DFT results

When gaseous BHCl (name: chlorohydridoboron) is calculated with binary-encounter-Bethe (BEB) theory on Hartree-Fock orbitals with an ωB97M-V threshold (remark: not checked against measurements), the peak electron-impact TICS is 5.52 Å² and the electron energy E_max at peak ionization cross section is 68 eV.